* SiO₂ in Pnnm, No. 58, N_O center (site 1 of 3), x_N = 6.25%: DFT-LDA total magnetic moment per cell 1 μB, largest atomic spin magnetic moment 0.282 μB
* MgHOF in Pnma, No. 62, P_O center, 1 of 8 replaced: DFT (PBEsol) total magnetic moment per cell 1 μB
* RbScSe₂O₆ in P6₃mc, No. 186, F_O center (4-fold site), 1 of 24 replaced: r²SCAN+rVV10 total magnetic moment per cell 1 μB, largest atomic spin magnetic moment 0.192 μB
* thortveitite-type In₂Si₂O₇, W_In center, 1 of 6 replaced: r²SCAN+D3(BJ)-ATM total magnetic moment per cell 3 μB
* InSb-I, Gd_In center, x_Gd = 25%: BEEF-vdW total magnetic moment per cell 7 μB, largest atomic spin magnetic moment 6.786 μB
* Cs₂Mn₃Te₄ in Ibam, No. 72, As_Te center, 1 of 16 replaced: DFT (PBEsol) (remark: not the ground state; doubtful: it relaxed to a cell whose proportions differ from the given one's by over 8%) total magnetic moment per cell 55 μB, largest atomic spin magnetic moment 4.338 μB
* Fe3Si in Fm-3m, In substituting for Si, 12.5% In: mBEEF (remark: doubtful: the cells may be in different spin or electronic states, so their differences needn't come from the stated change) total magnetic moment per cell 49.02 μB, largest atomic spin magnetic moment 2.558 μB
* MgV₂O₄ in I4₁/amd, No. 141, Pd_V center, 1 of 8 replaced: HISS total magnetic moment per cell 1 μB, largest atomic spin magnetic moment 1.675 μB
* Rb₂VCl₄Br₂ in I4/mmm, No. 139, Sr_Rb center, 1 of 8 replaced: hybrid DFT (HSE06) total magnetic moment per cell 5 μB, largest atomic spin magnetic moment 1.791 μB
* BaSrS₂O₈ in P3̄m1, No. 164, N_O center (1-fold site), 1 of 24 replaced: DFT (PBEsol) total magnetic moment per cell 1 μB, largest atomic spin magnetic moment 0.464 μB
* Ag₂ZnI₄ in Pmn2₁, No. 31, Bi_Zn center, 1 of 4 replaced: MS-PBEl total magnetic moment per cell 0.997 μB, largest atomic spin magnetic moment 0.381 μB
* Mg₂NiO₃ in P3̄m1, No. 164, neutral v_O center (next to 3 Mg and 3 Ni), simulation box of 54 atoms: DFT-LDA total magnetic moment per cell 16 μB, largest atomic spin magnetic moment 1.500 μB